First-principles data

Q: What does transition-state theory on HSE06-D3(BJ)//r²SCAN+rVV10 give for the reaction SiH3Cl(g) → SiH3* + Cl* (dissociative adsorption) at two top atoms that surface each other across a trough (bare Si and bare Si) on H-covered Si(110) surface, apart from the reacting sites (lateral cell area of 1.25 nm²) (remark: r2SCAN+rVV10 missed its lab check on barriers)?
A: The log₁₀ of the rate of crossing the barrier from the gas, per free site, in s⁻¹, at p = 1 Torr and T = 400 °C is 1.5, the log₁₀ of the rate of crossing the barrier from the gas, per free site, in s⁻¹, at p = 1 Torr and T = 600 °C is 1.9, the log₁₀ of the rate of crossing the barrier from the gas, per free site, in s⁻¹, at p = 1 Torr and T = 800 °C is 2.1, the log₁₀ of the rate of crossing the barrier from the gas, per free site, in s⁻¹, at p = 1 Torr and T = 1000 °C is 2.4, the lg(k/s⁻¹), adsorbed state → TS, at 400 °C is 8.7 and the lg(k/s⁻¹), adsorbed state → TS, at 600 °C is 9.5.

Q: What does harmonic transition-state theory on RPBE//rev-vdW-DF2 give for CH₃NCCH* dissociation to CH₂NCCH* + H* on the CoAl(110) surface exposing both Al and Co?
A: The 200 °C forward rate constant, log10(k/s⁻¹) is 7.5, the 300 °C forward rate constant, log10(k/s⁻¹) is 8.5, the 400 °C forward rate constant, log10(k/s⁻¹) is 9.2 and the log10 of the reverse rate constant in s⁻¹ at 300 °C, per site at unit coverages is 6.8.